We ran rev-vdW-DF2 on the band of the Si-O stretch of OH bonded to Hf and Si (mixed with the motion of the slab's own bonds; one mode per cell) at the reacting site after the step Hf-O-H* + ZrCl4 → Hf-O-ZrCl3* + HCl (earlier: HfCl4 binds at O-H and loses Cl as HCl, then H2O replaces the grafted group's Cl with OH, releasing HCl (three times)) on α-cristobalite SiO2(101) with 4.9 single silanols per nm² (1.6 nm² cell) (remark: not checked against measurements; the product may have lower forms; less sure, as it couples to atoms that were held) and found that its infrared band strength per cell for out-of-plane polarisation is 7.0 km/mol.
When the band of the Si-H stretch of SiH2 bonded to two Si (4 modes per cell) at the reacting site before the step H* + H* → H2(g) (with one atom from each of two neighbouring top atoms that aren't dimerised (SiH-H and SiH-H); each site atom also has an outer H) on H/Si(001)-(2×1) (2.4 nm² surface cell) is calculated with rev-vdW-DF2 (remark: not checked against measurements), the infrared band strength per cell for out-of-plane polarisation is 24 km/mol.